AlWO4 (No. 14) / r2SCAN+U / 1D u_rms(Al) at 298 K 0.060 Å / 1D u_rms(W) at 298 K 0.050 Å / 1D u_rms(O) at 298 K 0.066 Å
magnesium oxide (MgO) (No. 194) / r²SCAN / max. phonon frequency 719 cm⁻¹ / ⟨ωph⟩ 398 cm⁻¹ / first-moment Debye temperature 763 K / largest phonon DOS gap 0 cm⁻¹ / zero-point energy 74.0 meV atom⁻¹ / specific heat cv at 298 K 0.912 J/g·K [measured: MgO (Fm-3m): Debye temperature = 946 K (limit as T approaches 0 K)]